Simulation summary

Ba5SnTe6 in C2/m | r²SCAN+rVV10 with HSE06 band edges | p-type Fermi-level pinning energy relative to the valence band maximum 0.33 eV | n-type pinning energy below the conduction band minimum 0.69 eV
zinc tetraphosphide in P41212, no. 92 | r²SCAN with HSE06 band edges | p-type Fermi-level pinning energy relative to the valence band maximum -0.07 eV | n-type pinning energy below the conduction band minimum 0.50 eV
C14H14Cl2N4Zn in P21, no. 4 | r²SCAN+rVV10 with HSE06 band edges (remark: only lower bounds) | p-type Fermi-level pinning energy relative to the valence band maximum 1.67 eV | n-type pinning energy below the conduction band minimum 2.21 eV
stibnite diantimony trisulfide | r²SCAN+rVV10 with HSE06 band edges | p-type Fermi-level pinning energy relative to the valence band maximum 0.28 eV | n-type pinning energy below the conduction band minimum 0.51 eV
Ga3Os in P42/mnm, no. 136 | r²SCAN with HSE06 band edges | p-type Fermi-level pinning energy relative to the valence band maximum -0.50 eV | n-type pinning energy below the conduction band minimum -0.53 eV
yttrium pentaphosphide in P21/m, no. 11 | r²SCAN with HSE06 band edges | p-type Fermi-level pinning energy relative to the valence band maximum -0.51 eV | n-type pinning energy below the conduction band minimum -1.13 eV
Ca2Sb in I4/mmm | r²SCAN+rVV10 with HSE06 band edges | p-type Fermi-level pinning energy relative to the valence band maximum -0.56 eV | n-type pinning energy below the conduction band minimum -0.65 eV
ScKO2 in R-3m, no. 166 | r²SCAN with HSE06 band edges (remark: only lower bounds) | p-type Fermi-level pinning energy relative to the valence band maximum 0.42 eV | n-type pinning energy below the conduction band minimum 1.47 eV
potassium tetrahydrogallate in Pnma, no. 62 | r²SCAN with HSE06 band edges | p-type Fermi-level pinning energy relative to the valence band maximum 3.42 eV | n-type pinning energy below the conduction band minimum 0.95 eV
wurtsalt ZrZnN2 in P3m1, no. 156 | r²SCAN with HSE06 band edges | p-type Fermi-level pinning energy relative to the valence band maximum 1.18 eV | n-type pinning energy below the conduction band minimum 0.92 eV
LBGO stillwellite in P31, no. 144 | r²SCAN with HSE06 band edges | p-type Fermi-level pinning energy relative to the valence band maximum 1.48 eV | n-type pinning energy below the conduction band minimum 1.94 eV
ZnSc2O4 in Fd-3m | r²SCAN with HSE06 band edges | p-type Fermi-level pinning energy relative to the valence band maximum 1.86 eV | n-type pinning energy below the conduction band minimum 1.09 eV
InAlTe3 in Cc | r²SCAN+rVV10 with HSE06 band edges | p-type Fermi-level pinning energy relative to the valence band maximum -0.11 eV | n-type pinning energy below the conduction band minimum 0.07 eV
KNb3O8 in Cmcm | r²SCAN with HSE06 band edges | p-type Fermi-level pinning energy relative to the valence band maximum 1.84 eV
InLaSrO4 in Pca21, no. 29 | r²SCAN with HSE06 band edges | p-type Fermi-level pinning energy relative to the valence band maximum 1.55 eV | n-type pinning energy below the conduction band minimum 1.49 eV
dysprosium(III) iodate in P21/c, no. 14 | r²SCAN with HSE06 band edges (remark: only lower bounds) | p-type Fermi-level pinning energy relative to the valence band maximum 1.21 eV
ordered CdTe0.75S0.25 in Pmm2, no. 25 | r²SCAN+rVV10 with HSE06 band edges | p-type Fermi-level pinning energy relative to the valence band maximum -0.22 eV | n-type pinning energy below the conduction band minimum -0.51 eV
Al2CS in P-4m2, no. 115 | r²SCAN with HSE06 band edges | p-type Fermi-level pinning energy relative to the valence band maximum 1.28 eV | n-type pinning energy below the conduction band minimum -1.78 eV
Au2BaO4 in I41/a, no. 88 | r²SCAN with HSE06 band edges (remark: only lower bounds) | p-type Fermi-level pinning energy relative to the valence band maximum -1.13 eV | n-type pinning energy below the conduction band minimum -0.31 eV
Nb2Se9 in P-1 | r²SCAN+rVV10 with HSE06 band edges | p-type Fermi-level pinning energy relative to the valence band maximum -0.14 eV
zinc aluminum sulfide in Fd-3m, no. 227 | r²SCAN with HSE06 band edges | p-type Fermi-level pinning energy relative to the valence band maximum 1.09 eV | n-type pinning energy below the conduction band minimum 0.33 eV
Ta2Sb2S7 in Imm2, no. 44 | r²SCAN+rVV10 with HSE06 band edges | p-type Fermi-level pinning energy relative to the valence band maximum -0.17 eV
CoBiSe in P213, no. 198 | r²SCAN with HSE06 band edges | p-type Fermi-level pinning energy relative to the valence band maximum -0.06 eV | n-type pinning energy below the conduction band minimum -0.25 eV
InScAg2O4 in P-3m1, no. 164 | r²SCAN with HSE06 band edges | p-type Fermi-level pinning energy relative to the valence band maximum -0.42 eV | n-type pinning energy below the conduction band minimum -0.29 eV